r2SCAN+SOC predicts that europium hydride bromide (space group P4/nmm) has a magnetic anisotropy constant of 1.40 MJ/m³, a magnetic anisotropy energy of 0.54 meV per magnetic atom, a magnetic anisotropy field of 2.7 T, a magnetic hardness parameter of 1.01 and a bound on the energy product of 341 kJ/m³.

r2SCAN+SOC gives VNi9Al2 (space group P4/mmm) a magnetic anisotropy constant of 0.0088 MJ/m³ and a magnetic anisotropy energy of 0.0014 meV per magnetic atom.